Calculated properties

| Crystal | Case | Functional | Remark | Result |
|---|---|---|---|---|
| aqueous oxidation of the Si-Si bond of SiH(OSiH3)2-SiH3 (a cluster model of silicon's native oxide) by H2O2 | microsolvated by 3 additional H2O, c(etchant) = 1 mol/L, oxidation in multiple steps | ωB97M-V/SMD//B3LYP-D4 | this method missed its lab check; the change with temperature is unreliable | activation free energy at 80 °C (largest rise from the reactants or any earlier minimum) 119.1 kJ mol⁻¹; log10 of the per-bond transition state theory rate in s⁻¹ at 80 °C in 1 M etchant -4.7 |
| the aqueous cleavage of the Sn-O bond of Sn(OH)3-OSn(OH)3 (a cluster model of SnO2) by H2SO4 | 3 further explicit waters, etchant at 1 mol/L, its parts already together, a path on which the metal first binds the new group | ωB97M-V/SMD//B3LYP-D4 | this method missed its lab check; the change with temperature is unreliable; the metal has fewer neighbors than in many solids, so may react far more easily than its film; the metal may hold too few waters; ωB97M-V's barriers on metals are below measured ones; forms with a further bridge, which can be much lower, were left out | activation free energy at 80 °C (largest rise from the reactants or any earlier minimum) 53.7 kJ mol⁻¹; log10 k (Eyring, per bond, k in s⁻¹, 80 °C, 1 M preassociated etchant) 4.9; activation free energy at 160 °C (largest rise from the reactants or any earlier minimum) 53.6 kJ mol⁻¹; log10 k (Eyring, per bond, k in s⁻¹, 160 °C, 1 M preassociated etchant) 6.5 |
| Si–N bond cleavage in Si(OH)3-NHSi(CH3)3 (a cluster model of SiCN) by OH⁻ in aqueous solution | with 3 extra explicit water molecules and 1 M etchant, via an associative route | ωB97M-V/SMD//B3LYP-D4 | this method missed its lab check; the change with temperature is unreliable; ωB97M-V's Si-N barriers are far below those from measured etch rates | activation free energy at 80 °C (largest rise from the reactants or any earlier minimum) 64.8 kJ mol⁻¹; log10 of the per-bond transition state theory rate in s⁻¹ at 80 °C in 1 M etchant 3.3 |
| Si-Si bond oxidation by H2O2 in water (silicon cluster model SiH(OH)2-SiH3) | microsolvated by 3 additional H2O, c(etchant) = 1 mol/L, oxidation in multiple steps | ωB97M-V/SMD//B3LYP-D4 | this method missed its lab check; the change with temperature is unreliable | activation free energy at 80 °C (largest rise from the reactants or any earlier minimum) 109.9 kJ mol⁻¹; log10 of the per-bond transition state theory rate in s⁻¹ at 80 °C in 1 M etchant -3.4 |
| H3O⁺-promoted hydrolysis of the Si–N bond of the Si3N4 model cluster Si(NH2)2(OH)-N(SiH3)2 in water | with 3 extra explicit water molecules and 1 M etchant, via an associative route | ωB97M-V/SMD//B3LYP-D4 | this method missed its lab check; the change with temperature is unreliable; probably overstates the barrier, as another protonated group would leave first; ωB97M-V's Si-N barriers are far below those from measured etch rates | activation free energy at 80 °C (largest rise from the reactants or any earlier minimum) 76.2 kJ mol⁻¹; log10 of the per-bond transition state theory rate in s⁻¹ at 80 °C in 1 M etchant 1.6; activation free energy at 160 °C (largest rise from the reactants or any earlier minimum) 80.4 kJ mol⁻¹; log10 of the per-bond transition state theory rate in s⁻¹ at 160 °C in 1 M etchant 3.3 |
| water attack on Si(OH)F2-H with Si–H bond rupture in aqueous media | associative pathway in pure water, 3 extra explicit H2O | ωB97M-V/SMD//B3LYP-D4 | this method missed its lab check; the change with temperature is unreliable | activation free energy at 80 °C (largest rise from the reactants or any earlier minimum) 85.4 kJ mol⁻¹; log10 k (Eyring, per bond, k in s⁻¹, 80 °C, pure water) 0.2; activation free energy at 160 °C (largest rise from the reactants or any earlier minimum) 97.4 kJ mol⁻¹; log10 k (Eyring, per bond, k in s⁻¹, 160 °C, pure water) 1.2 |
| aqueous Ge–Si hydrolysis (cluster: GeH2(SiH3)-SiH3, model for: SiGe, reagent: H2O, assisting species: HF) | explicit solvation by 3 extra waters, 1 molar etchant, direct channel, not via an adduct | ωB97M-V/SMD//B3LYP-D4 | this method missed its lab check; the change with temperature is unreliable; ωB97M-V's barriers for Ge and SiGe are far above those from measured etch rates | activation free energy at 80 °C (largest rise from the reactants or any earlier minimum) 192.0 kJ mol⁻¹; log10 of the per-bond transition state theory rate in s⁻¹ at 80 °C in 1 M etchant -15.5 |
| breaking of the Ge-O bond in a cluster model of GeO2, GeF3-OGe(OH)3, on reaction with HF in the aqueous phase | with 3 extra explicit water molecules and 1 M etchant, via an associative route | ωB97M-V/SMD//B3LYP-D4 | this method missed its lab check; the change with temperature is unreliable | activation free energy at 80 °C (largest rise from the reactants or any earlier minimum) 33.4 kJ mol⁻¹; log10 of the per-bond transition state theory rate in s⁻¹ at 80 °C in 1 M etchant 7.9 |